First-principles data

Formula; Space group; Method; Energy above hull [meV/atom]; Cohesive energy [eV/atom]; Density [g/cm³]; Formation energy with spin-orbit coupling [eV/atom]
Cs2Pb(TeO3)2; #166; r2SCAN; 10; 3.77; 5.59; -1.385